Computed values

- SnCu4SiO8 (P2/m, #10), +3% biaxial strain in the (001) plane: DFT (LDA) (remark: doubtful: the average over energy may be far from the value at the Fermi level itself, and can even change the other way) N(E) within ~0.4 eV of EF 0.579 states/eV per atom
- rhombohedral Sb: PW91 (remark: doubtful) N(E) within ~0.4 eV of EF 0.165 states/eV per atom
- MoMnN2 (P-6m2, #187), -1% biaxial strain in the (11-20) plane: DFT-PBEsol N(E) within ~0.4 eV of EF 0.479 states/eV per atom, maximum site-projected spin moment 1.945 μB, E(ε) − E(0) 4.060 meV per atom, average in-plane normal stress (+ tensile, − compressive) -7.309 GPa
- TiTaO4 (Pmn21), -2% biaxial strain in the (100) plane: DFT-PBE N(E) within ~0.4 eV of EF 0.480 states/eV per atom, spin polarization near the Fermi level 40.82 %, maximum site-projected spin moment 0.463 μB, E(ε) − E(0) 10.01 meV per atom, average in-plane normal stress (+ tensile, − compressive) -6.886 GPa
- CdCu3Ge4O8 (Pm, #6): optB88-vdW N(E) within ~0.4 eV of EF 0.478 states/eV per atom
- Zr12MnCoTe4 (P-62m), +3% biaxial strain in the (0001) plane: DFT-PBE N(E) within ~0.4 eV of EF 0.764 states/eV per atom
- NbTa2HfO8 (Imm2, #44), -2% uniaxial strain along [010]: DFT-PBE N(E) within ~0.4 eV of EF 0.383 states/eV per atom, E(ε) − E(0) 5.818 meV per atom, uniaxial stress (tension positive) -7.128 GPa
- AlHf4N3 (P63/mmc, #194), +1.5% biaxial strain in the (0001) plane: DFT-r2SCAN N(E) within ~0.4 eV of EF 0.236 states/eV per atom
- Hf2CN (C2), +0.75% biaxial strain in the (001) plane: DFT-PBE N(E) within ~0.4 eV of EF 0.234 states/eV per atom, E(ε) − E(0) 2.150 meV per atom, average in-plane normal stress (+ tensile, − compressive) 3.980 GPa
- Nb3Sr2BaO9 (P4/mmm, #123), -0.75% biaxial strain in the (001) plane: DFT-PBEsol (remark: doubtful) N(E) within ~0.4 eV of EF 0.232 states/eV per atom, E(ε) − E(0) 1.964 meV per atom
- cubic Ti2C: DFT-r2SCAN N(E) within ~0.4 eV of EF 0.486 states/eV per atom
- HMnO2 (P21/c), +1.5% uniaxial strain along [100]: DFT (LDA) N(E) within ~0.4 eV of EF 0.426 states/eV per atom, spin polarization near the Fermi level -91.15 %, maximum site-projected spin moment 1.872 μB, E(ε) − E(0) 1.635 meV per atom, uniaxial stress (tension positive) 5.176 GPa
- ReMo3S8 (Pmm2, #25), +1% uniaxial strain along [001]: PBE+D3(BJ) N(E) within ~0.4 eV of EF 0.240 states/eV per atom, E(ε) − E(0) 0.944 meV per atom, uniaxial stress (tension positive) 1.808 GPa
- orthorhombic PdGe: LAK N(E) within ~0.4 eV of EF 0.263 states/eV per atom
- Ti2NbHfO8 (P422, #89): DFT-PBEsol (remark: doubtful) N(E) within ~0.4 eV of EF 0.320 states/eV per atom, spin polarization near the Fermi level 63.81 %
- Ti3MoS8 (P-6m2): GFN1-xTB (tight binding) (remark: doubtful: it relaxed to a cell whose proportions differ from the given one's by over 8%) N(E) within ~0.4 eV of EF 0.527 states/eV per atom